formula & space group & system & method & remark & result \\
\hline
IrB4 & R-3m & - & MACE-MPA-0 (machine-learned potential) & doubtful: it relaxed to a cell whose proportions differ from the given one's by over 8% & lowest zone-center optical phonon frequency (negative if imaginary) 156.3 cm⁻¹ \\
MgSc2Sn & P4/mmm & - & HSE06 & - & mean atomic volume 22.2 Å^3/atom \\
Cd2Ge & Fm-3m & - & PET-MAD-S 1.6 (machine-learned potential) & - & longitudinal acoustic velocity (polycrystalline average) 3.182 km s⁻¹; isotropic aggregate VS 1.423 km s⁻¹; elastic-constant Debye temperature TD 167.9 K \\
3R-MoSe2 & - & -3% strain applied along the [11-20] axis & r2SCAN+D3(BJ) & - & mean atomic volume 20.1 Å^3/atom \\